Calculated properties

Q: What does r2SCAN on HSE06 geometries give for cobalt at the zinc position (CoZn) in ZnO (charge +1, spin 2, about Cs symmetry, nucleus: O with 4 Zn at 1.96 to 2.00 Å, 3.2 Å from the atom with the most spin) (remark: in a test radical the isotropic part was over 25% off the all-electron value)?
A: The ¹⁷O isotropic hyperfine coupling constant is 0.62 MHz and the b(¹⁷O) in A∥ = a + 2b is -0.18 MHz.

Task: estimate the r2SCAN on HSE06 geometries result for an interstitial iron atom (Feᵢ) in low quartz (SiO₂) (charge +2, spin 2, about C1 symmetry, nucleus: O with 2 Si at 1.66 to 1.67 Å and 1 Fe at 2.25 Å, 2.25 Å from the atom with the most spin) (remark: in a test radical the isotropic part was over 25% off the all-electron value).
Answer: ¹⁷O isotropic hyperfine coupling constant -9.67 MHz and b(¹⁷O) in A∥ = a + 2b -2.13 MHz

Task: estimate the HSE06 result for an aluminum vacancy (VAl) in α-Al₂O₃ (R-3c) (charge +3, spin 2, about C1 symmetry, nucleus: O with 4 Al at 1.88 to 2.03 Å, 2.47 Å from the atom with the most spin) (remark: a lower, rearranged state exists; the state is in doubt; the ground state is unsure).
Answer: ¹⁷O isotropic hyperfine coupling constant -5.88 MHz, b(¹⁷O) in A∥ = a + 2b -7.13 MHz, nuclear quadrupole coupling constant of ¹⁷O -1.27 MHz, EFG asymmetry (V_xx − V_yy)/V_zz 0.73, Voronoi spin population of the atom 0.164 electrons and N_s↑ − N_s↓ in the atom's PAW sphere 0.004 electrons

Q: What does HSE06 give for germanium at the zirconium position (GeZr) in monoclinic ZrO₂ (P2₁/c) (charge +1, spin 1/2, about C1 symmetry, nucleus: O with 1 Ge at 1.92 Å and 3 Zr at 2.26 to 2.79 Å, 2.47 Å from the atom with the most spin)?
A: The ¹⁷O isotropic hyperfine coupling constant is -16.4 MHz, the b(¹⁷O) in A∥ = a + 2b is -16.9 MHz, the nuclear quadrupole coupling constant of ¹⁷O is -4.61 MHz, the EFG asymmetry (V_xx − V_yy)/V_zz is 0.62, the Voronoi spin population of the atom is 0.098 electrons and the N_s↑ − N_s↓ in the atom's PAW sphere is 0.003 electrons.

Q: What does PBEsol on HSE06 geometries give for an oxygen divacancy (VO–VO) in alpha-quartz GeO₂ (P3₁21) (charge +1, spin 1/2, about C1 symmetry, nucleus: O with 2 Ge at 1.73 to 1.78 Å, 1.78 Å from the atom with the most spin, the higher in isotropic coupling's size of 2 such) (remark: this charge is never the stable one)?
A: The ¹⁷O isotropic hyperfine coupling constant is -70.4 MHz, the b(¹⁷O) in A∥ = a + 2b is -7.91 MHz, the nuclear quadrupole coupling constant of ¹⁷O is -7.22 MHz and the Voronoi spin population of the atom is 0.055 electrons.

Task: estimate the HSE06 result for a vacancy–aluminum defect pair (VO–AlZr) in ordered Hf₀.₅Zr₀.₅O₂ (Pc) (polar orthorhombic phase, Hf and Zr in alternate (001) planes, charge +2, spin 1/2, on the O site with 2 Hf and 2 Zr at a mean 2.19 Å, about C1 symmetry, nucleus: O with 1 Al at 1.98 Å, 1 Zr at 2.04 Å and 1 Hf at 2.14 Å, 2.41 Å from the atom with the most spin).
Answer: ¹⁷O isotropic hyperfine coupling constant -32.0 MHz, b(¹⁷O) in A∥ = a + 2b -24.5 MHz, nuclear quadrupole coupling constant of ¹⁷O -1.75 MHz, EFG asymmetry (V_xx − V_yy)/V_zz 0.64, Voronoi spin population of the atom 0.144 electrons and N_s↑ − N_s↓ in the atom's PAW sphere 0.005 electrons

Task: estimate the r2SCAN on HSE06 geometries result for a vacancy of Ga next to a vacancy of O in β-Ga2O3 (C2/m) (charge 0, spin 1/2, on the Ga site with 4 O at a mean 1.84 Å and the O site with 3 Ga at a mean 1.91 Å, about Cs symmetry, nucleus: O with 2 Ga at 1.96 to 1.98 Å, with the most spin) (remark: in a test radical the isotropic part was over 25% off the all-electron value).
Answer: ¹⁷O isotropic hyperfine coupling constant -103 MHz and b(¹⁷O) in A∥ = a + 2b -130 MHz

Q: What does HSE06 give for copper at the indium position (CuIn) in bixbyite In₂O₃ (charge +1, spin 3/2, on the In site with 6 O at a mean 2.18 Å, about C1 symmetry, nucleus: O with 1 Cu at 2.05 Å and 3 In at 2.17 to 2.22 Å, 2.05 Å from the atom with the most spin) (remark: the ground state is unsure)?
A: The ¹⁷O isotropic hyperfine coupling constant is -15.8 MHz, the b(¹⁷O) in A∥ = a + 2b is -9.53 MHz, the nuclear quadrupole coupling constant of ¹⁷O is -3.36 MHz, the EFG asymmetry (V_xx − V_yy)/V_zz is 0.60, the Voronoi spin population of the atom is 0.166 electrons and the N_s↑ − N_s↓ in the atom's PAW sphere is 0.007 electrons.

Q: What does DD-PBE0 on HSE06 geometries give for nitrogen at the oxygen position (NO) in HfO₂ (Pca2₁) (charge 0, spin 1/2, on the O site with 3 Hf at a mean 2.10 Å, about C1 symmetry, nucleus: O with 3 Hf at 2.04 to 2.16 Å, 2.67 Å from the atom with the most spin) (remark: the electron may be partly the host's own)?
A: The ¹⁷O isotropic hyperfine coupling constant is -14.3 MHz, the b(¹⁷O) in A∥ = a + 2b is -7.51 MHz, the nuclear quadrupole coupling constant of ¹⁷O is 1.82 MHz and the Voronoi spin population of the atom is 0.044 electrons.

Task: estimate the PBEsol on HSE06 geometries result for C on O's site in MgO (Fm-3m) (charge +3, spin 1/2, about Cs symmetry, nucleus: O with 6 Mg at 1.90 to 2.20 Å, 3.09 Å from the atom with the most spin, mean of 2 alike) (remark: this charge is never the stable one).
Answer: ¹⁷O isotropic hyperfine coupling constant -2.43 MHz, b(¹⁷O) in A∥ = a + 2b -1.57 MHz, nuclear quadrupole coupling constant of ¹⁷O 0.67 MHz and Voronoi spin population of the atom 0.009 electrons

Q: What does DD-PBE0 on HSE06 geometries give for a zinc–gallium defect pair (ZnGa–GaZn) in ZnGaInO₄ (P2/m) (Ga and Zn ordered in rows, charge +1, spin 1/2, about C1 symmetry, nucleus: O with 3 Zn at 1.96 to 2.01 Å and 1 Ga at 2.01 Å, 2.59 Å from the atom with the most spin)?
A: The ¹⁷O isotropic hyperfine coupling constant is -14.2 MHz, the b(¹⁷O) in A∥ = a + 2b is -19.3 MHz, the nuclear quadrupole coupling constant of ¹⁷O is -2.77 MHz and the Voronoi spin population of the atom is 0.111 electrons.

Task: estimate the PBEsol on HSE06 geometries result for Si on Hf's site in HfSiO4 (I41/amd) (charge +1, spin 1/2, about C1 symmetry, nucleus: O with 2 Si at 1.69 to 1.79 Å and 1 Hf at 2.52 Å, 2.64 Å from the atom with the most spin) (remark: a lower, rearranged state exists).
Answer: ¹⁷O isotropic hyperfine coupling constant -5.55 MHz, b(¹⁷O) in A∥ = a + 2b -4.67 MHz, nuclear quadrupole coupling constant of ¹⁷O -5.99 MHz and Voronoi spin population of the atom 0.028 electrons